Simulation summary

formula; case; method; remark; result
alpha-Al2O3; Ge_Al–Si_Al, charge +1, spin 1/2, about C1 symmetry, nucleus: O with 3 Al at 1.85 to 1.97 Å and 1 Ge at 1.94 Å, 1.94 Å from the atom with the most spin; DD-PBE0 on HSE06 geometries; "this charge is never the stable one; the sign means little, as η is near 1"; ¹⁷O quadrupole coupling constant 2.53 MHz
reaction tmeda* → CH3N(CH3)CH2CHN(CH3)CH3* + H* on Al-terminated NiAl(100); tmeda: tetramethylethylenediamine; harmonic transition-state theory on optB88-vdW//rev-vdW-DF2; the same calculation in rev-vdW-DF2 missed its lab check on barriers; "log10 of the forward rate coefficient in s⁻¹ at 200 °C 0.7; log10 of the forward rate coefficient in s⁻¹ at 300 °C 2.8; log10 of the forward rate coefficient in s⁻¹ at 400 °C 4.4; log10 of the backward rate constant in site⁻¹ s⁻¹ at 300 °C and unit coverages -4.4; common logarithm of the reaction probability per molecule striking the surface from the gas at 300 °C -1.3"